crystal & symmetry & system & theory & result \\
\hline
Sc3Ag3VTe8 & R-3m, No. 166 & at 1.5 GPa & PET-OMat-S (machine-learned potential) & volume per atom 27.1 A^3/atom \\
K3VTe4 & I-43m, No. 217 & - & DFT-PBEsol & lowest optical phonon frequency at Γ (imaginary shown as negative) 45.27 cm-1 \\